Computed values

Crystal & Symmetry & Method & Mean atomic volume [Å³ per atom] \\
\hline
ordered Cd0.6Zn0.4Te & R3m, No. 160 & WC & 32.1 \\